Simulation summary

With r2SCAN+rVV10, we obtain for Ga2GeSe (No. 122) a bulk modulus B_0 of 62 GPa.
With r2SCAN, we obtain for Tb3Cu2Ge4 (No. 12) a bulk modulus B_0 of 95 GPa.
Calculations on Sc6As2S (No. 12) with r2SCAN yield a bulk modulus B_0 of 83 GPa.
With r2SCAN, we obtain for Sc5Ga2Sb2 (No. 64) a bulk modulus B_0 of 77 GPa.
Calculations on FeZr31N32 (No. 221) with r2SCAN yield a bulk modulus B_0 of 262 GPa.
Calculations on Sc2Rh3Au3 (No. 99) with r2SCAN+rVV10 yield a bulk modulus B_0 of 175 GPa.
Calculations on cubic double perovskite Ba2CaMoO6 with r2SCAN+rVV10 yield a bulk modulus B_0 of 128 GPa.
With r2SCAN+rVV10, we obtain for manganese selenite (MnSeO3) (No. 62) a bulk modulus B_0 of 94 GPa.
With r2SCAN+rVV10, we obtain for BaMg2O3 (No. 71) a bulk modulus B_0 of 120 GPa.
With r2SCAN, we obtain for Sc4AgIn3 (No. 123) a bulk modulus B_0 of 75 GPa.
Calculations on Fe2MnSi (Fm-3m) with r2SCAN yield a bulk modulus B_0 of 223 GPa.
With r2SCAN, we obtain for Sc3Fe8Al (No. 156) a bulk modulus B_0 of 117 GPa.